| formula | space group | system | functional | remark | result | observed |
|---|---|---|---|---|---|---|
| Ti5CuNi2 | I4/mmm | - | BEEF-vdW | - | density of states within about 0.4 eV of the Fermi level 1.546 states/eV per atom | - |
| B1 C1 Cr4 | P4/mbm | - | SG4 | - | density of states within about 0.4 eV of the Fermi level 0.842 states/eV per atom | - |
| Cl (chlorine) | Cmce | at 1.5 GPa | rev-vdW-DF2 | - | lowest optical phonon at the zone centre (negative if imaginary) 53.53 cm⁻¹ | - |
| Ag2 Fe1 Ge1 Se4 | Pmn2_1 | - | HSE06 | not the ground state | formation energy -0.40 eV per atom | Ag2 Fe1 Ge1 Se4 (phase not stated): formation enthalpy -221.1 kJ/mol (298 K, second of two phase regions, EMF of galvanic cells) |
| Mg1 O8 V3 | C2/m | - | PBEsol | - | net magnetic moment 0.08 μB per atom | - |
| MgZrO3 (magnesium zirconate) | R-3 | - | PBEsol | - | formation energy -3.18 eV per atom | - |
| CsCl-type calcium oxide | - | - | SevenNet-0 (machine-learned potential) | - | formation energy -2.51 eV per atom | CaO (cubic, Fm-3m): formation enthalpy -635.1 kJ/mol, or -3.291 eV/atom (298 K) |
| Ag1 Se8 Y5 | I-4 | strained +3.38% in shear between [001] and [100] | HSE12s | - | computed band gap 2.33 eV | - |
| TaCu3 | Fm-3m | - | r2SCAN+SOC | - | formation energy 0.11 eV per atom | - |
| Cu2ZnGeS4 (copper zinc germanium sulfide) | Aem2 | - | PET-OMat-S (machine-learned potential) | - | volume 19.1 Å³ per atom | - |
| Al5 Co2 Ni2 Rh1 | Amm2 | (010) in-plane biaxial strain of -1% | PET-OMat-S (machine-learned potential) | - | volume 12.1 Å³ per atom | - |
| B4P3As | P3m1 | +2.4% shear strain between [11-20] and [1-100] | PBEsol | - | static dielectric constant 9.5 | - |
| Lu2 Ni1 O4 | Fmmm | - | r2SCAN | - | volume 11.4 Å³ per atom | - |
| Ca7Bi3O2 | I4/mmm | - | HSE06 | - | volume 25.5 Å³ per atom | - |
| BaCu4Sb2 | R-3m | - | PBEsol | - | density of states within about 0.2 eV of the Fermi level 0.364 states/eV per atom | - |
| Br5 Cs2 Li2 Na1 | P1 | ordered variant in Cm | HSE06 | doubtful: it includes the strain energy of another functional's geometry | energy relative to the C2/m order 46.45 meV/atom | - |